| compound | symmetry | case | theory | remark | result |
|---|---|---|---|---|---|
| tetragonal W-Pd-Ag compound WPd2Ag | #123 | (001) biaxial strain, ε = +0.75% | TPSS | - | density of electronic states g(E) within roughly 0.2 eV on either side of the Fermi level 0.463 states/eV per atom; mean carrier speed at the Fermi energy 5.573 10⁵ m/s |
| trigonal Ta2TiSi2C5 | #156 | (11-20) biaxial strain, ε = -4.5% | DFT-HSE06 | - | density of electronic states g(E) within roughly 0.2 eV on either side of the Fermi level 0.145 states/eV per atom; strain-induced change in total energy 60.15 meV per atom; avg. in-plane stress (+ = tension) -16.05 GPa |
| trigonal VTi2SiC4 | #156 | with the lattice vectors of WTi2SiC4 | DFT-PBEsol | - | density of electronic states g(E) within roughly 0.2 eV on either side of the Fermi level 0.450 states/eV per atom |
| tetragonal titanium tungsten silicide (TiW5Si4) | #123 | - | BEEF-vdW | - | density of electronic states g(E) within roughly 0.2 eV on either side of the Fermi level 0.793 states/eV per atom |
| LaOsSi3 | I4mm | - | DFT-HSE06 | - | density of electronic states g(E) within roughly 0.2 eV on either side of the Fermi level 0.298 states/eV per atom |
| TaPt | Pmma | - | r2SCAN+D3(BJ)-ATM+SOC | doubtful: the average over energy may be far from the value at the Fermi level itself, and can even change the other way | density of electronic states g(E) within roughly 0.2 eV on either side of the Fermi level 0.753 states/eV per atom |
| trigonal GaAl3N3As | #156 | (0001) biaxial strain, ε = -0.8% | DFT-r2SCAN | - | density of electronic states g(E) within roughly 0.2 eV on either side of the Fermi level 0.099 states/eV per atom; strain-induced change in total energy 1.677 meV per atom |
| hexagonal Zr-Rh-Ni-Ga compound Zr3Rh2NiGa3 | #189 | - | DFT-r2SCAN | - | density of electronic states g(E) within roughly 0.2 eV on either side of the Fermi level 0.511 states/eV per atom |